Compound  Case  Functional  Remark  Binding energy of the Ru 3d5/2 photoemission line (zero at the Fermi level, calibrated using one measured line) [eV]  XPS chemical shift of Ru 3d5/2 from the substrate component [eV]
Ru(0001) with a quarter monolayer of atomic oxygen adsorbed at hcp hollows in a (2×2) arrangement  surface Ru atom (bonded to 9 Ru, and to O of the adsorbate; 1.2 Å below the adsorbate-free surface's top heavy atom) beside intact adsorbed Si(nPr)(OMe)3, adsorbed at an areal density of 0.57/nm²  PBEsol ΔSCF on r²SCAN+rVV10 geometries  its lab check passed, but had no case like this  279.68  -0.31